Q: What does r2SCAN give for Ra2ErMoO6 (space group Fm-3m) (remark: doubtful: the cell isn't fully relaxed)?
A: The formation enthalpy is -2.93 eV per atom.

Task: estimate the PET-MAD-S 1.6 (machine-learned potential) result for Ga2Al2N3P (space group Cmm2) (remark: without LO-TO splitting).
Answer: highest Γ-point phonon frequency 631 1/cm